Calculated properties

compound & symmetry & theory & calculated band gap with spin-orbit coupling [eV] \\
\hline
Hf2TiNi3PdAs4 & Pm, #6 & r²SCAN & 0.00 \\
Fe3Ir5 & Cmmm & r²SCAN & 0.00 \\
LaPbH & Cmcm, #63 & HSE06 & 0.00 \\
Hf2ZrTiN & P4/mmm, #123 & r²SCAN & 0.00 \\
Y3ScSb2 & Ibam & r²SCAN+rVV10 & 0.00 \\
BaAu4Zn6 & P-6m2 & r²SCAN & 0.00 \\
Ba2AuIn & P4/mmm, #123 & r²SCAN & 0.00 \\
ThCoSi3 & I4mm, #107 & r²SCAN & 0.00 \\
Au2InSn & Pm, #6 & r²SCAN & 0.00 \\
Ni2IrTe4 & C2/m, #12 & r²SCAN & 0.00 \\
K3Ce2PaTe6 & C2/m, #12 & r²SCAN+rVV10 & 0.00 \\
MgTiAuZn & F-43m, #216 & r²SCAN & 0.00 \\
AgCu2TeS & P21/m, #11 & HSE06 & 0.00 \\
La4GaTe2Se & P2/m, #10 & r²SCAN+rVV10 & 0.00 \\
ZrNi4Ir & F-43m, #216 & r²SCAN & 0.00 \\
LaHfCuAs3 & P21/m & r²SCAN & 0.00 \\
Ta2Nb2C3 & C2/m, #12 & r²SCAN & 0.00 \\
Y3HgCd3Ga2 & P-62m, #189 & r²SCAN & 0.00 \\
Ca2MgTaO6 & P21/c, #14 & r²SCAN & 0.00 \\
TlICl5 & C2/c, #15 & HSE06 & 0.00 \\
CuAuO2 & R-3m, #166 & r²SCAN & 0.00 \\
Ti2VPt9 & P4/mmm, #123 & r²SCAN & 0.00 \\
Y6PtSn2 & P-62m, #189 & r²SCAN & 0.00 \\
LaFeSn & P4/nmm, #129 & r²SCAN & 0.00 \\